Crystal & Symmetry & Method & Heat of formation [eV atom⁻¹] \\
\hline
RuNiIr & I4mm & r²SCAN+rVV10 & 0.08 \\